formula & case & theory & remark & result \\
\hline
α-cristobalite SiO2(101) with 4.9 Q³ silanols/nm² & O atom (in Cl3HOTa; bonded to H and Ta; accepting an H bond from O) of the adsorbed product of the step O-TaCl4* + H2O → O-TaCl3(OH)* + HCl (earlier: TaCl5 binds at O-H and loses Cl as HCl), adsorbed at a surface density of 0.61 × 10¹⁴ per cm² & r2SCAN ΔSCF on r2SCAN+rVV10 geometries & not checked against measurements; the product may have lower forms & ΔE_B(O 1s) relative to O bound to 2 H in H2O(g) -1.63 eV; initial-state term of ΔE_B(O 1s) relative to O attached to 2 H in H2O gas 1.35 eV; final-state component ΔE_final of the O 1s shift from O bonded to 2 H in H2O gas -2.98 eV \\
monoclinic gallium(III) oxide & Vac_{Ga} center, at the Ga site with 4 O neighbors (average distance 1.84 Å), spin moment 1 μB in the 0 charge state and 2 μB in the -1 charge state, with the 0 charge state in a metastable structure & HISS & one charge is never the lowest (negative U); may be a broken-symmetry spin state & total mass-weighted distortion ΔQ (0/-1) 2.83 amu^½ Å; maximum ionic displacement between the 0 and -1 charge states 0.24 Å \\